Simulation summary

At the PBEsol, with HSE06's band energies level, ZnAl2GeN4 (Pmn21) (carriers: both) shows an electron mobility μ_e along the most favorable axis, from full electron–phonon matrix elements of 840 cm²/(V s), a product of the electron mobility and the 3/2 power of the relative DOS effective mass of 110 cm²/(V s), a momentum relaxation time τ_m of electrons of 120 fs, a thermopower magnitude at an electron density of 10¹⁸ cm⁻³ from the same model of 290 uV/K, an acoustic-mode share of the resistance to electron transport, to the nearest 5 percent of 25 % and a m*_DOS (electrons, HSE06 bands) of 0.27 m_0.